DFT results

| formula | symmetry | functional | result |
|---|---|---|---|
| Be2CaH8Mg | P-3 | DFT-HSE06 | calculated minimum vertical gap between the valence and conduction bands 5.52 eV; calculated fundamental gap including spin–orbit effects 5.19 eV |
| O3SrV | I4/mcm | GW (G0W0@HSE06) | calculated minimum vertical gap between the valence and conduction bands 1.42 eV; Z(VBM) 0.73; QP weight at the CBM 0.75 |
| F6HfSr | Cmme | DFT-HSE06 | calculated minimum vertical gap between the valence and conduction bands 9.64 eV; calculated fundamental gap including spin–orbit effects 9.60 eV; calculated minimum direct band gap with spin-orbit coupling 9.60 eV |
| O8RuS2Tl | C2/m | DFT-r2SCAN | calculated minimum vertical gap between the valence and conduction bands 0.76 eV; calculated fundamental gap including spin–orbit effects 0.75 eV |